First-principles data

Formula & Symmetry & System & Method & Result \\
\hline
SrZrO2Te & P4mm, #99 & - & PBEsol & lowest optical phonon at the zone centre (negative if imaginary) 89.42 cm⁻¹; mean electronic relative permittivity 6.155; long-wavelength refractive index (mean over directions) 2.481 \\
BaCdIn3 & I-4m2, #119 & +1% uniaxial strain along [100] & r2SCAN+SOC & density of states within about 0.2 eV of the Fermi level 0.324 states/eV per atom \\
CaF2-type cobalt disilicide & - & -1% uniaxial strain along [111] & WC & density of states within about 0.2 eV of the Fermi level 0.341 states/eV per atom; mean Fermi velocity 7.489 10⁵ m/s \\
full-Heusler TiRu2Al & - & - & r2SCAN & formation energy -0.84 eV per atom \\
LaPt3Zn2 & P6/mmm, #191 & - & PBEsol & volume 17.6 Å³ per atom \\
LaAuO3 & P21/m, #11 & - & r2SCAN+D3(BJ) & mean electronic relative permittivity 5.073; long-wavelength refractive index (mean over directions) 2.252 \\
ilmenite-type zinc metatitanate & - & -1.2% biaxial strain in the (0001) plane & rigid-ion Morse (force field) & volume 10.2 Å³ per atom \\
BaAl4Ge2Si & P4/mmm, #123 & - & PBEsol+D3(BJ) & computed band gap 0.00 eV \\